DFT results

PBEsol on HSE06 geometries gives interstitial O (charge +1; spin moment 1 μB; 0.1 Å into the amorphous Al2O3 from the interface; nearest its centre are O at 0.0 Å, O at 1.3 Å and Al at 1.8 Å) in a stack of amorphous Al2O3 on amorphous SiO2 (remark: atoms' shifts narrowly missed their lab check; one small model of the interface; a lower structure may be missing) a defect-induced initial-state Si 2p core-level shift for one atom 3.4 Å from the defect center of 0.48 eV and a defect-induced initial-state Al 2p core-level shift for one atom 3.6 Å from the defect center of 0.36 eV.
LAK on r2SCAN geometries gives an O atom (bonded to 2 In and 1 Ga; 3.40 Å from the defect) at an O vacancy (charge 0; the missing O was bonded to 2 In and 1 Ga; nearest metals In at 1.6 Å, Ga at 1.6 Å, In at 2.3 Å, In at 3.2 Å and Ga at 3.5 Å) in amorphous In-Ga mixed oxide with a molar In-to-Ga ratio of 3:1 (remark: such values missed their lab check; a learned potential made the glass) a C_Q(¹⁷O) of 3.80 MHz.